DFT results

LiCuAl₂Se₄ in I4̄2m, germanium incorporated on the aluminum sublattice, 1 in 8
functional: r²SCAN
remark: doubtful
total magnetization of the cell: 0.112 μB
largest single-site spin moment (m_max): 0.018 μB

GaAl₅P₃As₃ in Pmm2, neutral aluminum vacancy (site 1 of 5), 24-atom cell
functional: DSH
remark: doubtful
total magnetization of the cell: 0.250 μB
largest single-site spin moment (m_max): 0.029 μB

YGaAl₂N₄ in Pm, neutral nitrogen vacancy (next to 1 Al, 2 Ga and 1 Y), 32-atom cell
functional: r2SCAN+D3(BJ)-ATM
total magnetization of the cell: 1 μB
largest single-site spin moment (m_max): 0.067 μB

Rb₂OsF₂Br₄ in C2/m, gallium incorporated on the osmium sublattice, 1 in 4
functional: r2SCAN+D3(BJ)-ATM
total magnetization of the cell: 7 μB
largest single-site spin moment (m_max): 1.320 μB

W₂Mo₂S₅Se₃ in Cm, vanadium incorporated on the molybdenum sublattice (next to 3 S and 3 Se), 1 in 4
functional: B3LYP
remark: doubtful
total magnetization of the cell: 0.500 μB
largest single-site spin moment (m_max): 0.589 μB

CdO in P6₃mc, neutral cadmium vacancy (site 1 of 2), 32-atom cell
functional: r²SCAN
remark: doubtful: the moment doesn't fit the electron count, so bands are partly filled on this k-mesh
total magnetization of the cell: 1.749 μB
largest single-site spin moment (m_max): 0.467 μB

Sr₈AuP₅ in I4̄, oxygen incorporated on the phosphorus sublattice (site 2 of 2), 1 in 10
functional: r2SCAN+D4
total magnetization of the cell: 1 μB
largest single-site spin moment (m_max): 0.117 μB

Sc3Ga3Al2N8 in Cmm2, neutral Ga vacancy (site 2 of 2), 32-atom cell
functional: r²SCAN
remark: doubtful
total magnetization of the cell: 1 μB